DFT results

crystal & symmetry & theory & interband part of Im ε(ω) at a photon energy of 0.5 eV & interband part of Im ε(ω) at a photon energy of 0.75 eV & interband part of Im ε(ω) at a photon energy of 1 eV & interband part of Im ε(ω) at a photon energy of 1.25 eV & interband part of Im ε(ω) at a photon energy of 1.5 eV & interband part of Im ε(ω) at a photon energy of 2 eV \\
\hline
tetragonal CaLa$_{2}$Rh$_{4}$Ga$_{3}$ & No. 115 & DFT (r2SCAN) & 62 & 36 & 28 & 26 & 21 & 21 \\